First-principles data

ZnTeO4 [P2/c] / DFT-r2SCAN / ρ 6.39 g cm⁻³ / energy relative to the most stable decomposition products -24 meV/atom / cohesive energy of the solid 3.76 eV atom⁻¹
(010)-oriented BiKO2 surface [C2/c] / band alignment in G0W0 (on r2SCAN's bands) / ionization energy (G0W0) 4.95 eV / G0W0 electron affinity of the most stable surface 1.64 eV
sodium chloride [P6_3/mmc] / TDDFT on the F centre (PBE0, in an embedded cluster) / average TD-DFT excitation energy of the F-center absorption band 2.68 eV / position of the lowest-energy component of the F-center band from time-dependent DFT 2.53 eV / splitting of the F-center band components at the TD-DFT level 0.44 eV
(11-2)-oriented GaAgPd4 surface [C2/m] / the study of adsorption in the RPA (on RPBE's orbitals and structures) / RPA energy of atop CO relative to its most stable non-atop site 0.04 eV
CaWO4 [P2/c] / DFT-r2SCAN / electron self-trapping energy 0.51 eV / self-trapped electron level depth 1.29 eV / depth of the small electron polaron state localised on tungsten 1.29 eV
calcite-type aluminum orthoborate / DD-RSH-CAM / theoretical lowest direct band-to-band transition energy minus band gap in DD-RSH-CAM 0.08 eV
Be16Hg16Te31S [C2] / HSEsol / net magnetic moment μ 0.00 μB/atom
K3Nb(O2)4 [I-42m] / DFT-r2SCAN / elongation ratio of the Wulff shape 1 / Wulff shape flatness 1.15 / relative area of the most exposed facet family in the Wulff construction 66 % / weighted surface energy of the Wulff shape 0.37 J m⁻² / nanoparticle formation energy (size 5 nm) -1.492 eV atom⁻¹ / Wulff shape sphericity Ψ 0.92
HgTb6Se4 [Cmcm] / r2SCAN+rVV10 / ρ 8.73 g cm⁻³ / energy relative to the most stable decomposition products -5 meV/atom / DOS(EF) 0.57 per eV per atom
Nb4Ba5O15 [P-3m1] / DFT-r2SCAN / self-trapped electron level depth 0.93 eV / electron self-trapping energy 0.30 eV
TaMnO4 [I4_1md], neutral Vac(Ta) / DFT-r2SCAN / change in total supercell magnetisation on introducing a vacancy -5 Bohr magnetons
ordered Mg0.4Cd0.6Se [I-4m2], Si(Se) / r2SCAN+rVV10, against HSE06's band edges / donor CTL below the CB minimum 1.41 eV
β-hafnium nitride bromide, H(i) / the study of a defect in HSE06 (with r2SCAN+rVV10's lattice and size correction) / EA − E_VBM of the defect (HSE06) 1.88 eV / HSE06-calculated depth ΔE of the deepest defect level from the closer of Ec and Ev 0.92 eV / HSE06 donor level of Hi below the conduction band minimum 0.92 eV / HSE06 defect formation energy of interstitial hydrogen in the +1 charge state (Fermi level at the VBM, H2 gas reservoir) -0.12 eV
(0001)-oriented WC-type zirconium monotelluride surface / RPBE / E_ads(H) from RPBE -0.88 eV
NbSmNaKO5 [P4/nmm], face: (1 1 1) / DFT-r2SCAN / η_OER 1.06 V / ΔG_O* − ΔG_OH* 2.29 eV / ΔG_OH* 1.87 eV
(201)-oriented Ni5B2 surface [C2/c], non-spin-polarized / RPBE / γ_surf 2.14 J m⁻²